Calculated properties

- CaIr3Si7 (space group #167), cell and coordinates from the r²SCAN meta-GGA: LAK + Boltzmann transport with a constant mean free path (remark: the same calculation in r2SCAN missed its lab check) ordinary RH at 295 K (H ∥ a, low-field limit, negative if electron-like) 3.06 ×10⁻¹⁰ m³/C, low-field ordinary Hall coeff. (295 K, B ∥ c, n-type negative) 8.08 ×10⁻¹⁰ m³/C, orientation-averaged normal Hall coefficient at 295 K (low field, negative for n-type conduction) 4.74 ×10⁻¹⁰ m³/C
- L10 PtZn, cell and coordinates from the r²SCAN meta-GGA: r2SCAN + Boltzmann transport with a constant relaxation time (remark: this method missed its lab check on Hall coefficients for a constant mean free path) ordinary RH at 295 K (H ∥ a, low-field limit, negative if electron-like) -0.176 ×10⁻¹⁰ m³/C, low-field ordinary Hall coeff. (295 K, B ∥ c, n-type negative) 1.61 ×10⁻¹⁰ m³/C, orientation-averaged normal Hall coefficient at 295 K (low field, negative for n-type conduction) 0.419 ×10⁻¹⁰ m³/C
- MoSi2-type Ti2Zn, cell and coordinates from the r²SCAN meta-GGA: PBEsol + Boltzmann transport with a constant relaxation time (remark: the same calculation in r2SCAN missed its lab check on Hall coefficients for a constant mean free path) ordinary RH at 295 K (H ∥ a, low-field limit, negative if electron-like) -0.772 ×10⁻¹⁰ m³/C, low-field ordinary Hall coeff. (295 K, B ∥ c, n-type negative) -1.15 ×10⁻¹⁰ m³/C, orientation-averaged normal Hall coefficient at 295 K (low field, negative for n-type conduction) -0.896 ×10⁻¹⁰ m³/C
- Pd5SeZn (space group #123), cell and coordinates from the r²SCAN meta-GGA: r2SCAN with spin–orbit coupling + Boltzmann transport with a constant relaxation time (remark: the same calculation in r2SCAN missed its lab check on Hall coefficients for a constant mean free path; a component's sign depends on the scattering that is assumed) ordinary RH at 295 K (H ∥ a, low-field limit, negative if electron-like) 4.96 ×10⁻¹⁰ m³/C, low-field ordinary Hall coeff. (295 K, B ∥ c, n-type negative) 1.99 ×10⁻¹⁰ m³/C, orientation-averaged normal Hall coefficient at 295 K (low field, negative for n-type conduction) 3.97 ×10⁻¹⁰ m³/C
- Mg2Ir5SiB2 (space group P4/mbm), r2SCAN structure: PBEsol + Boltzmann transport with a constant relaxation time (remark: the same calculation in r2SCAN missed its lab check on Hall coefficients for a constant mean free path; the mean Hall coefficient's sign depends on the scattering that is assumed; so anisotropic that a polycrystal's value can lie far from the mean) ordinary RH at 295 K (H ∥ a, low-field limit, negative if electron-like) 3.69 ×10⁻¹⁰ m³/C, low-field ordinary Hall coeff. (295 K, B ∥ c, n-type negative) 2.33 ×10⁻¹⁰ m³/C, orientation-averaged normal Hall coefficient at 295 K (low field, negative for n-type conduction) 3.23 ×10⁻¹⁰ m³/C
- Zr2PbC (space group P63/mmc), r2SCAN structure: r2SCAN with spin–orbit coupling + Boltzmann transport with a constant mean free path (remark: the same calculation in r2SCAN missed its lab check; so anisotropic that a polycrystal's value can lie far from the mean) ordinary RH at 295 K (H ∥ a, low-field limit, negative if electron-like) -4.98 ×10⁻¹⁰ m³/C, low-field ordinary Hall coeff. (295 K, B ∥ c, n-type negative) -2.14 ×10⁻¹⁰ m³/C, orientation-averaged normal Hall coefficient at 295 K (low field, negative for n-type conduction) -4.03 ×10⁻¹⁰ m³/C
- B2CaRh2 (space group #70), r²SCAN geometry, a < b < c setting: r2SCAN with spin–orbit coupling + Boltzmann transport with a constant mean free path (remark: the same calculation in r2SCAN missed its lab check) ordinary RH at 295 K (H ∥ a, low-field limit, negative if electron-like) 22.4 ×10⁻¹⁰ m³/C, 295 K ordinary Hall coeff. (low field, B along b, − for electrons, + for holes) 6.18 ×10⁻¹⁰ m³/C, low-field ordinary Hall coeff. (295 K, B ∥ c, n-type negative) -5.23 ×10⁻¹⁰ m³/C, orientation-averaged normal Hall coefficient at 295 K (low field, negative for n-type conduction) 7.78 ×10⁻¹⁰ m³/C
- NaTl (space group #194), cell and coordinates from the r²SCAN meta-GGA: LAK + Boltzmann transport with a constant relaxation time (remark: the same calculation in r2SCAN missed its lab check on Hall coefficients for a constant mean free path; so anisotropic that a polycrystal's value can lie far from the mean) ordinary RH at 295 K (H ∥ a, low-field limit, negative if electron-like) -78.4 ×10⁻¹⁰ m³/C, low-field ordinary Hall coeff. (295 K, B ∥ c, n-type negative) -20.9 ×10⁻¹⁰ m³/C, orientation-averaged normal Hall coefficient at 295 K (low field, negative for n-type conduction) -59.2 ×10⁻¹⁰ m³/C
- CsHg2 (space group Imma), r2SCAN structure, axes a < b < c: r2SCAN with spin–orbit coupling + Boltzmann transport with a constant mean free path (remark: the same calculation in r2SCAN missed its lab check; a component's sign depends on the scattering that is assumed) ordinary RH at 295 K (H ∥ a, low-field limit, negative if electron-like) -3.68 ×10⁻¹⁰ m³/C, 295 K ordinary Hall coeff. (low field, B along b, − for electrons, + for holes) -3.67 ×10⁻¹⁰ m³/C, low-field ordinary Hall coeff. (295 K, B ∥ c, n-type negative) 3.05 ×10⁻¹⁰ m³/C, orientation-averaged normal Hall coefficient at 295 K (low field, negative for n-type conduction) -1.43 ×10⁻¹⁰ m³/C
- AgSiY (space group #189), cell and coordinates from the r²SCAN meta-GGA: PBEsol + Boltzmann transport with a constant mean free path (remark: the same calculation in r2SCAN missed its lab check; so anisotropic that a polycrystal's value can lie far from the mean) ordinary RH at 295 K (H ∥ a, low-field limit, negative if electron-like) -31.0 ×10⁻¹⁰ m³/C, low-field ordinary Hall coeff. (295 K, B ∥ c, n-type negative) 56.0 ×10⁻¹⁰ m³/C, orientation-averaged normal Hall coefficient at 295 K (low field, negative for n-type conduction) -2.02 ×10⁻¹⁰ m³/C
- Mo3S4 (space group R-3), r2SCAN structure: r2SCAN with spin–orbit coupling + Boltzmann transport with a constant mean free path (remark: the same calculation in r2SCAN missed its lab check; the mean Hall coefficient's sign depends on the scattering that is assumed) ordinary RH at 295 K (H ∥ a, low-field limit, negative if electron-like) -2.96 ×10⁻¹⁰ m³/C, low-field ordinary Hall coeff. (295 K, B ∥ c, n-type negative) 2.28 ×10⁻¹⁰ m³/C, orientation-averaged normal Hall coefficient at 295 K (low field, negative for n-type conduction) -1.22 ×10⁻¹⁰ m³/C
- B2 AgCd, cell and coordinates from the r²SCAN meta-GGA: LAK + Boltzmann transport with a constant mean free path (remark: the same calculation in r2SCAN missed its lab check; the lattice has imaginary phonons at 295 K in one or more functionals; the mean Hall coefficient's sign depends on the scattering that is assumed) initial slope dρ_H/dB of the ordinary Hall resistivity at 295 K (negative if electron-like) 0.541 ×10⁻¹⁰ m³/C
- rock-salt BiSc (space group #225), cell and coordinates from the r²SCAN meta-GGA: HSE06 + Boltzmann transport with a constant mean free path (remark: the same calculation in r2SCAN missed its lab check; without dispersion, so weakly bound layers or chains may lie too far apart; the mean Hall coefficient's sign depends on the scattering that is assumed) initial slope dρ_H/dB of the ordinary Hall resistivity at 295 K (negative if electron-like) -7.36 ×10⁻¹⁰ m³/C
- ZrIrSn (space group P-62c), r2SCAN structure: r2SCAN with spin–orbit coupling + Boltzmann transport with a constant mean free path (remark: the same calculation in r2SCAN missed its lab check; so anisotropic that a polycrystal's value can lie far from the mean) ordinary RH at 295 K (H ∥ a, low-field limit, negative if electron-like) -6.50 ×10⁻¹⁰ m³/C, low-field ordinary Hall coeff. (295 K, B ∥ c, n-type negative) -10.3 ×10⁻¹⁰ m³/C, orientation-averaged normal Hall coefficient at 295 K (low field, negative for n-type conduction) -7.77 ×10⁻¹⁰ m³/C
- BaOs2P2 (space group #139), cell and coordinates from the r²SCAN meta-GGA: r2SCAN with spin–orbit coupling + Boltzmann transport with a constant mean free path (remark: the same calculation in r2SCAN missed its lab check; so anisotropic that a polycrystal's value can lie far from the mean) ordinary RH at 295 K (H ∥ a, low-field limit, negative if electron-like) 2.82 ×10⁻¹⁰ m³/C, low-field ordinary Hall coeff. (295 K, B ∥ c, n-type negative) -0.704 ×10⁻¹⁰ m³/C, orientation-averaged normal Hall coefficient at 295 K (low field, negative for n-type conduction) 1.65 ×10⁻¹⁰ m³/C
- C36 TiCr2 (space group P63/mmc), r2SCAN structure: PBEsol + Boltzmann transport with a constant mean free path (remark: the same calculation in r2SCAN missed its lab check; the mean Hall coefficient's sign depends on the scattering that is assumed) ordinary RH at 295 K (H ∥ a, low-field limit, negative if electron-like) -1.96 ×10⁻¹⁰ m³/C, low-field ordinary Hall coeff. (295 K, B ∥ c, n-type negative) 4.37 ×10⁻¹⁰ m³/C, orientation-averaged normal Hall coefficient at 295 K (low field, negative for n-type conduction) 0.153 ×10⁻¹⁰ m³/C